Simulation summary

At the r2SCAN+rVV10 level, t-Hf<sub>0.5</sub>Zr<sub>0.5</sub>O<sub>2</sub>:Yb (P42/nmc) with 18.8% Yb on the cation sublattice and 4.69% charge-compensating V_O on the O sublattice (fully relaxed, single Hf<sub>13</sub>Zr<sub>13</sub>Yb<sub>6</sub>O<sub>61</sub> SQS) (remark: not checked against measurements; nearer to cubic than to tetragonal; 4f levels left out) shows a calculated energy band gap (counting any defect levels) of 4.4 eV.
According to ωB97X-D3(BJ), gaseous GeMe(OMe) (name: methoxo(methyl)germanium) has a zero-point energy E<sub>ZP</sub> of 2.114 eV.
At the r2SCAN+rVV10 on rescaled rev-vdW-DF2 geometries level, H diffusion toward the bulk at the tetragonal MoSi<sub>2</sub>(112) surface with Si termination (adsorbed hydrogen at 9.7 atoms per nm² (8 per cell), only the most loosely bound atom leaving the adlayer, from its most favorable surface site to its most favorable site at most 2.15 Å below the surface) (remark: not checked against measurements) shows an overall classical barrier height (ZPE excluded) of 1.60 eV.
According to ωB97X-D3(BJ), the gas-phase reaction Si(CH3)2(N(CH3)2)2 + cyclo[CH2SiH2CH2SiH2] → Si(CH3)2(N(CH3)2)(CH2SiH2CH2SiH2N(CH3)2) (second reactant: a molecular model of a carbosilane ring of two Si; surface modeled: a low-k organosilicate) has a ΔS<sub>rxn</sub> at 298 K and 1 bar of -167.8 J/(mol K) and a ZPE contribution to the enthalpy of reaction of 7.9 kJ/mol.
At the HSE06 on r2SCAN geometries level, an O atom (bonded to 1 In, 1 Ga and 1 Zn; 2.98 Å from the defect) at an O vacancy (charge 0; the missing O was bonded to 1 In, 1 Ga and 2 Zn; nearest metals Ga at 1.6 Å, Zn at 1.9 Å, Zn at 2.5 Å, In at 2.5 Å and Ga at 3.5 Å) in a-InGaZnO<sub>4</sub> model prepared by cooling at 3 K/ps (remark: such values missed their lab check; a learned potential made the glass) shows a ¹⁷O quadrupolar coupling constant C_Q of 5.20 MHz.
At the PBEsol ΔSCF on r2SCAN+rVV10 geometries level, a C atom (bonded to 3 H and C; one of 3 alike) of intact adsorbed AlEt3 on α-cristobalite SiO<sub>2</sub>(101) surface with 4.9 single silanol groups per nm² (0.61 nm⁻² coverage) (remark: not checked against measurements) shows a C 1s binding energy shift relative to C bonded to 3 H and C in gas-phase AlEt3 of -0.95 eV.
According to scalar-relativistic MP2, a pair of neutral P and K atoms in vacuum (lowest state found, referenced to the free atoms) (remark: not checked against measurements) has an interatomic potential at 0.25 Å of 3674.3 eV, an interatomic potential at 0.3 Å of 2524.9 eV, an interatomic potential at 0.35 Å of 1797.5 eV, an interatomic potential at 0.4 Å of 1272.4 eV, an interatomic potential at 0.45 Å of 924.5 eV and an interatomic potential at 0.5 Å of 691.6 eV.
At the optB88-vdW//rev-vdW-DF2 level, cyclo[CH<sub>2</sub>CH<sub>2</sub>CH<sub>2</sub>CH<sub>2</sub>CHCH]* on Ru(0001) (remark: the same calculation in rev-vdW-DF2 missed its lab check) shows a ΔE<sub>ads</sub> (negative for stable adsorption) of -1.37 eV and a formation energy relative to CH<sub>4</sub>(g) and H<sub>2</sub>(g) of 3.85 eV.
At the DD-r2SCAN level, the V<sub>O</sub>–V<sub>O</sub> complex in rutile GeO<sub>2</sub> (most stable configuration of each charge state) (remark: the supercell may bias an open shell's anisotropy; not checked against measurements) shows a formation energy shift per percent of tensile biaxial (001) strain, q = +1, at E<sub>F</sub> = E<sub>V</sub> of -226 meV/% and a strain sensitivity of the charged-state formation energy at the VBM, q = +1, uniaxial tensile stress along [100], signed per unit tensile strain of -59 meV/%.
At the r2SCAN+rVV10 level, polar orthorhombic (Pca21) Hf0.5Zr0.5O2 with Ge on 3.12% of the cation sites and uncompensated vacancies on 3.12% of the O sites (stress-free, one quasi-random Zr16Hf15GeO62 cell) (remark: not checked against measurements) shows a direction-averaged clamped-strain static permittivity of 23.4, an average high-frequency dielectric constant ε<sub>∞</sub> of 5.13, an ε<sub>11</sub>^S (static, a = long axis) of 20.0, a static dielectric constant along b at fixed strain of 25.4 and an ε<sub>cc</sub>(0) at fixed strain, c being the polar axis of 24.8.
At the PBE0-D3(BJ)//ωB97X-D3(BJ) level, gaseous MoCl4(PMe3) (name: tetrachloro(trimethylphosphine)molybdenum) (remark: not checked against measurements) shows a vertical ionization potential of 8.11 eV, an adiabatic ionization energy of 7.94 eV, a vertical electron affinity (VEA) of 1.78 eV, an AEA of 2.59 eV and an anion VDE of 3.13 eV.
According to r2SCAN, V_O + 2 H near the amorphous SiO<sub>2</sub>/amorphous InGaZnO<sub>4</sub> interface, model 2 (depth in a-SiO<sub>2</sub> = 0.5 Å, relative to interface 2) (remark: one site in one model; the passivant doesn't stay bonded at the defect; this method missed its lab check) has a relaxed O-H bond length, charge +4 of 0.964 angstrom, a harmonic O–H stretching wavenumber in charge state +4 of 3774 cm^-1, an anharmonic O-H stretch wavenumber, charge state +4 of 3601 cm^-1, a harmonic O-D stretching-mode wavenumber in the +4 charge state of 2747 cm^-1 and a ν<sub>anh</sub>(O-D), charge +4 of 2655 cm^-1.
At the PBE0-D3(BJ) level, gaseous AlEt3(NMe3) shows a permanent dipole moment of 5.28 D, an E(HOMO) of -6.19 eV, a calculated HOMO–LUMO gap of 5.75 eV, an E<sub>ZPE</sub> of 833.9 kJ/mol, a S° at T = 298 K of 540 J/(mol K) and a harmonic ν̃ of the most intense IR band of 3021 cm^-1.
At the optB88-vdW//rev-vdW-DF2 level, the decomposition of adsorbed Ta(CH<sub>3</sub>O)(NH) to adsorbed Ta(CH<sub>3</sub>O)N and adsorbed H on the nitrogen-terminated (10-11) face of ε-TaN (remark: this method puts whole depositions too far uphill) shows a reaction energy with each species adsorbed separately of -0.69 eV.
According to HSE06-D3(BJ)//r2SCAN+rVV10, the reaction Si2H6(g) → Si2H5* + H* (dissociative adsorption) at two bonded surface atoms (bare Ge and bare Ge) on H/Si(110) surface, H-covered everywhere but the reaction site (A = 1.25 nm² per surface cell) (remark: not checked against measurements) has a pre-reaction adsorption energy, negative when bound of -0.58 eV and an energy of the product relative to the separated reactants of -1.98 eV.
At the PBEsol level, Ir self-adatom on fcc Ir(100) (larger surface supercell with 175 sites in total, non-reconstructed) (remark: not checked against measurements) shows a formation energy relative to the bulk of 0.96 eV.
At the ωB97M-V//ωB97X-D3(BJ) level, the gas-phase dissociation Hthd → thd + H (parent molecule: 2,2,6,6-tetramethyl-3,5-heptanedione (enol), thd: the neutral radical of the 2,2,6,6-tetramethyl-3,5-heptanedionato ligand) (remark: not checked against measurements) shows a bond dissociation energy (BDE) at 0 K of 4.16 eV.
At the rev-vdW-DF2 level, Mo5 cluster adsorbed on monolayer MoTe<sub>2</sub> (best structure from the search, no reaction with the substrate) (remark: the same calculation in r2SCAN+rVV10 missed its lab check; an atom lies within the surface; includes the cost of raising sunken adatoms to the surface) shows an energy released per atom when isolated adatoms aggregate into the cluster (positive if exothermic) of 0.01 eV and a binding energy of one atom to the rest of the adsorbed cluster, relative to an isolated adatom (positive if bound) of 1.12 eV.
At the r2SCAN level, MgO in #225 (fully relaxed (111)[11-2] shear deformation) shows a deformation energy (1.4% strain in shear) of 0.7 meV per atom, a deformation energy (3.5% strain in shear) of 4.5 meV per atom, a deformation energy (7% strain in shear) of 17.9 meV per atom, a deformation energy (10.5% strain in shear) of 40.2 meV per atom, a deformation energy (14% strain in shear) of 70.9 meV per atom and a deformation energy (17.5% strain in shear) of 109.1 meV per atom.
At the r2SCAN level, Al<sub>N</sub> in W<sub>2</sub>N in #141 (remark: not checked against measurements; the host's order may not be its lowest; the ideal crystal is unstable in this method) shows a dissolution energy of Al with bulk Al and N<sub>2</sub> as reference states of 6.32 eV.
According to r2SCAN, an In atom (bonded to 5 O; to 6 O without the defect; 3.42 Å from the defect) at an O vacancy holding one H (charge +1; as H on metal; the missing O was bonded to 4 In; nearest metals In at 2.1 Å, In at 2.2 Å, In at 2.3 Å, In at 3.0 Å and Ga at 3.3 Å) in amorphous In-Ga oxide (In:Ga = 3:1) (remark: not checked against measurements; a learned potential made the glass; without the cell's charged background, about 0.2 eV higher per unit of positive charge; with the core hole its sign may differ) has an initial-state ΔBE(In 1s) vs. the In mean in the defect-free film of 0.27 eV and an initial-state In 1s core-level binding energy shift relative to the same atom in the defect-free structure of 0.15 eV.
At the HSE06//r2SCAN+rVV10 level, initially clean α-MoO<sub>3</sub>(010) after 1:2 replacement of oxygen by fluorine (3.1 O nm⁻² replaced) (surface area of 1.29 nm² per cell) (remark: a rebuilt layer, which a real surface needn't reach; the slab may be too thin) shows a surface-modification-induced change in vacuum level relative to the electrostatic potential at the slab center of -0.35 eV.
According to r2SCAN on r2SCAN+rVV10 geometries, a freestanding (10-10)-oriented film of wurtzite GaN (P63mc, 6 cation layers thick) (2×1 slab, coverage of 2 H<sub>2</sub>O per 33 Å² on each face) (remark: the same calculation in r2SCAN+rVV10 missed its lab check) has an E<sub>surf</sub> (mean of both faces, relative to the crystal and free H2O at 0 K) of -0.5 J/m^2 and an adsorption energy per H<sub>2</sub>O relative to the bare film (negative if favorable) of -2.479 eV.
At the RPBE//rev-vdW-DF2 level, CNH<sub>2</sub>* dissociation into NH<sub>2</sub>* and C* on W(110) shows an activation energy (E<sub>a</sub>) relative to the adsorbed reactant state of 0.91 eV.